Simulation summary

HSE06-D3(BJ)//r2SCAN+rVV10 predicts that the reaction O-H* + Hf(NMe2)4 → O-Hf(NMe2)3* + HNMe2 (Hf(NMe2)4 = tetrakis(dimethylamido)hafnium) at a full inhibitor layer of aniline (bound by aniline + OH* → C6H6N* + H2O; 3.6 per nm²), less one molecule per cell, on wurtzite CoO(0001) with 5.7 bridging OH per nm² (a model of cobalt's native oxide) (1.40 nm² cell) (remark: not checked against measurements; the reference layer relaxed to a lower form) has an energy of the transition state with respect to the separated reactants of 0.15 eV and an activation energy E_a referenced to the adsorbed state of 1.25 eV.

HSE06-D3(BJ)//r2SCAN+rVV10 predicts that the reaction SiH4(g) + H* → SiH3* + H2(g) (exchange with a surface group; the two bonds swap partners) at a surface Ge atom next to Si on H-passivated Si(001)-(2×1) (2.36 nm² cell) (remark: not checked against measurements) has an E_a (relative to the adsorbed state) of 2.35 eV, an E_TS − E(separated reactants) of 2.05 eV, a barrier for the back reaction of the adsorbed products of 2.49 eV and an E_a,overall incl. desorption (largest energy increase from any state to a later one) of 2.35 eV.

HSE06 on r2SCAN geometries predicts that a Ga atom (bonded to 5 O; to 4 O without the defect; 2.96 Å from the defect) at interstitial H (charge -1; as a hydroxyl; nearest metals Zn at 2.7 Å, In at 2.7 Å, Ga at 3.0 Å, Ga at 3.1 Å and In at 3.2 Å) in low-density amorphous InGaZnO4 (5.24 g/cm³) (remark: such values missed their lab check; a learned potential made the glass; metals trap two of the electrons, and in HSE06 such forms are almost never as stable as charge +1; includes a lasting rearrangement of the glass; the sign means little, as η is near 1) has a ⁷¹Ga C_Q of 16.4 MHz.

HSE06-D3(BJ)//r2SCAN+rVV10 gives TiCl4 adsorbed on a full inhibitor layer of bis(dimethylamino)dimethylsilane (bound by SiMe2(NMe2)2 + H* → SiC4H12N* + C2H7N; 2.0 per nm²), less one molecule per cell, on a-TiO2 slab with 4.1 surface OH per nm² (1.46 nm² cell) (remark: not checked against measurements; one patch of a glass that a learned potential made) a molecular adsorption energy, E(surface + molecule) − E(surface) − E(molecule) of -1.25 eV.

LAK on r2SCAN geometries predicts that a Ga atom (bonded to 4 O; 3.67 Å from the defect) at interstitial H (charge -1; as a hydroxyl; nearest metals Zn at 2.5 Å, Zn at 2.5 Å, Zn at 2.6 Å, Ga at 2.7 Å and In at 2.8 Å) in a-InGaZnO (In:Ga:Zn = 1:1:2) (remark: such values missed their lab check; a learned potential made the glass; metals trap two of the electrons, and in HSE06 such forms are almost never as stable as charge +1; includes a lasting rearrangement of the glass) has a ⁷¹Ga C_Q of -16.1 MHz.

rev-vdW-DF2//r2SCAN+rVV10 predicts that the removal of one surface atom as MoF2(g) on Mo(110) + 28.6 F/nm² (adsorbed on the bare surface) (0.84 nm² cell) (remark: not checked against measurements; a rebuilt layer, which a real surface needn't reach; an upper bound) has a lowest removal energy found among the sites, with any ligands supplied by the surface of 4.42 eV.

optB88-vdW//rev-vdW-DF2 gives the reaction 12/7 Ni2Si(s) + Ni(CH2CHCH2)2(g) → 1/7 Ni31Si12(s) + 7/2 C(s) + 5/2 CH4(g) (remark: this method missed its lab check, putting depositions too far uphill) a ΔE_el for the reaction of -4.08 eV, a free energy of reaction, ΔG_r, at 200 °C and a partial pressure of 1 bar for each gas of -4.86 eV, a free energy of reaction, ΔG_r, at 300 °C and a partial pressure of 1 bar for each gas of -5.01 eV and a free energy of reaction, ΔG_r, at 400 °C and a partial pressure of 1 bar for each gas of -5.15 eV.

r2SCAN+rVV10 gives initially bare RuAl(110), after adsorbing 12.0 N per nm² (1.00 nm² cell) (remark: a rebuilt layer, which a real surface needn't reach; r2SCAN+rVV10's magnetism here may be an artefact) a number of back bonds broken in the simulation cell of 34.

PBEsol gives tin as a solute on the (111) face of Cu (Fm-3m, #225) (unreconstructed, with the A step (close-packed, with a square microfacet), on the vicinal (557) surface with terraces 12.4 Å wide, one Sn per 7.6 Å of step) (remark: not checked against measurements; sensitive to the k-mesh) a step binding energy (most stable step site vs. most stable terrace site, positive if the step is favored) of 0.19 eV, a change in step energy per unit length on moving Sn from the terrace to the step of -25 meV/Å, a log₁₀(θ_step/θ_terrace) for the most favorable step and terrace sites in the dilute Boltzmann limit at 25 °C of 3.2, a log₁₀(θ_step/θ_terrace) for the most favorable step and terrace sites in the dilute Boltzmann limit at 200 °C of 2.0 and a log₁₀(θ_step/θ_terrace) for the most favorable step and terrace sites in the dilute Boltzmann limit at 400 °C of 1.4.

HSE06 predicts that an Al_Hf-v_O pair in m-HfO2 (charge +2, spin 1/2, on the O site with 3 Hf at a mean 2.08 Å, about C1 symmetry, nucleus: O with 3 Hf at 2.06 to 2.15 Å, 2.73 Å from the atom with the most spin) has a ¹⁷O A-tensor eigenvalue of smallest magnitude of -2.62 MHz, a ¹⁷O HFC principal value A_ii (second largest in magnitude) of -2.69 MHz, a ¹⁷O principal hyperfine coupling constant (largest in magnitude) of -14.8 MHz and a core correction A_1c to the ¹⁷O Fermi-contact hyperfine coupling of 3.07 MHz.

r2SCAN molecular dynamics gives one impact of a neutral 15 eV Ar atom on rearranged form of amorphous SiO2 with F (incident along the normal, on a line that passes 0.56 Å from F 1.4 Å below the top and 0.92 Å from Si 2.3 Å below the top, slab at 0 K, depths below the host's highest atom, negative above it) (remark: the total energy wasn't well conserved; one trajectory, not a mean; a learned potential made the glass) a slab KE at t = 1.3 fs of 0.00 eV, a slab KE at t = 8.9 fs of 0.00 eV, a slab KE at t = 16.7 fs of 0.10 eV, a slab KE at t = 23.8 fs of 2.41 eV, a slab KE at t = 27.8 fs of 5.96 eV and a slab KE at t = 47.5 fs of 5.80 eV.

r2SCAN+rVV10 predicts that a free-standing rutile (P42/mnm) GeO2(101) slab with 6 cation layers (2×1 cell, with 2 H2O taken up on each face per 46 Å² cell) (remark: not checked against measurements) has a cation interlayer relaxation Δd_1,2 vs. bulk (counted from the surface inward, top and bottom averaged) of -0.6 %, a cation interlayer relaxation Δd_2,3 vs. bulk (counted from the surface inward, top and bottom averaged) of 0.3 % and a cation interlayer relaxation Δd_3,4 vs. bulk (counted from the surface inward, top and bottom averaged) of -0.1 %.

ωB97X-D3(BJ) gives gaseous CoCl2(NH2) (name: amidodichlorocobalt) a zero point energy (ZPE) of 0.727 eV, a lowest harmonic wavenumber ν̃_min of 81 cm^-1 and an ω_max (harmonic) of 3649 cm^-1.

r2SCAN predicts that an In atom (with a share of the trapped electrons; neighbours O at 2.15, 2.27, 2.36 and 2.39 Å; nearest metal Zn at 2.91 Å; 2.65 Å from the defect) at interstitial H (charge -1; as a hydroxyl; nearest metals Zn at 2.3 Å, Zn at 2.5 Å, In at 2.6 Å, In at 2.6 Å and In at 2.9 Å) in a-InGaZnO (In:Ga:Zn = 3:1:2) (remark: a learned potential made the glass; it may ionize in a larger cell; metals trap two of the electrons, and in HSE06 such forms are almost never as stable as charge +1) has a gain ΔN_s in sphere-integrated s-state occupation, referenced to the same atom in the defect-free system of 0.17.

r2SCAN+rVV10//rev-vdW-DF2 gives the elementary step CH3NH* → CH3* + NH* on NiAl(110) with mixed Al/Ni termination (remark: not checked against measurements) a ΔE_r (each adsorbed species calculated separately) of -0.22 eV.

r2SCAN predicts that monoclinic (P21/c) HfO2 with La on 3.12% of the cation sites and Ta on 3.12% of the cation sites (stress-free, one quasi-random Hf30LaTaO64 cell) (remark: not checked against measurements) has a ΔE relative to the polar Pca2_1 phase of -51.0 meV per formula unit.

r2SCAN+rVV10 gives wurtzite-structure GaN with 25% of its cation sites occupied by Sc ((0001) film at +2% biaxial strain, one quasi-random Ga36Sc12N48 cell, uniform polarization reversal through the layered hexagonal structure) (remark: this method missed its lab check; real films switch at far lower fields) a theoretical intrinsic coercivity from the steepest slope of the polarization-reversal path, forward of 23.6 MV/cm and an intrinsic E_c from the steepest slope of the path (backward) of 23.6 MV/cm.

r2SCAN gives 3C-SiC (F-43m) containing 1.5×10²¹ cm⁻³ of substitutional Sn_Si (3.12% of the Si sublattice) (periodic array of neutral dopants, at the undoped r2SCAN lattice, no spin-orbit coupling) (remark: not checked against measurements) a VBM shift upon doping, with host-core alignment of 0.019 eV, an unfolded spectral weight of the valence band maximum of 94 %, a Sn character of the VBM of 3.0 %, a doping-induced conduction band edge shift (aligned at the host cores) of 0.017 eV, a band-unfolding weight of the CBM state of 98 % and a proportion of the CBM wavefunction residing on Sn of 4.2 %.

DD-PBE0 gives H_i in a-Ga-Zn-O (Ga:Zn = 1:5) (Fermi level at the conduction band minimum, against ½H2) (remark: a learned potential made the glass; not checked against measurements; some of its traps are shallow in r2SCAN, and may ionise in a larger cell) a standard deviation of the site-dependent formation energy for the charge state q = -1 of 0.29 eV.

scalar-relativistic PBE0 predicts that an isolated pair of neutral Na and Te atoms (lowest electronic state found, head-on collision, by centre-of-mass energy) (remark: not checked against measurements) has a distance of closest approach at 1 eV of 2.005 Å, a distance of closest approach at 3 eV of 1.853 Å, a distance of closest approach at 10 eV of 1.578 Å, a distance of closest approach at 30 eV of 1.282 Å, a distance of closest approach at 100 eV of 0.996 Å and a distance of closest approach at 300 eV of 0.761 Å.

r2SCAN with spin–orbit coupling + Boltzmann transport with a constant mean free path predicts that Ga5Ta6 (P63/mmc, #194) (r2SCAN structure) (remark: not checked against measurements) has an orbital MR (B ⊥ I, Bλ = 100 T nm, three-axis average) of 2.1 %, an orbital MR (B ⊥ I, Bλ = 1000 T nm, three-axis average) of 57 %, an orbital LMR at B × MFP = 100 T nm (mean of three axes) of 0.86 % and an orbital LMR at B × MFP = 1000 T nm (mean of three axes) of 16 %.

RPBE + defect scattering theory gives the point defect Zr_i in AlZr (Cmcm, #63) (having pushed one Al off its site) (remark: not checked against measurements; less reliable, as a host atom has left its site; may depend on the cell's size; another form may be the real one) an orientationally averaged specific residual resistivity (dilute limit) of 60.2 μΩ cm per at.%.

rev-vdW-DF2 predicts that the elementary step cyclo[C(CCH2)CHCH(O)CHCH]* → cyclo[C(CCH)CHCH(O)CHCH]* + H* on the Ru(10-11) surface (remark: this method missed its lab check) has a forward barrier E_a,fwd, referenced to the adsorbed reactant of 0.40 eV.

HISS predicts that interstitial hydrogen near the Si2N2O/Si(001) heterointerface (4.5 Å into the amorphous Si2N2O from interface 2, bonded to 1 N at charge +1, bonded to 2 Si at charge -1, Fermi level at the VBM of Si, against H2 molecules) (remark: one site in one model; its depth differs with its charge; not checked against measurements) has an E_form(q = +1) of -1.57 eV.